1. bilayer of GaSe-type GaInS2 (S-Ga-In-S from the bottom) in AbbA CbbC stacking, bottom-up stacking notation, uppercase anions: DFT (LDA) (remark: not checked against measurements) valence band edge Ev relative to the vacuum above the top surface -6.501 eV, EC − E_vac,top -5.057 eV
2. bilayer of WSiGeN4 (N-Ge-N-W-N-Si-N from the bottom) on WSi2N4 in AbBcBbA BcCaCcB stacking, stacking order: bottom → top, anions: uppercase, in-plane lattices: strained to match: DFT (LDA) (remark: not checked against measurements) valence band edge Ev relative to the vacuum above the top surface -4.568 eV, EC − E_vac,top -3.408 eV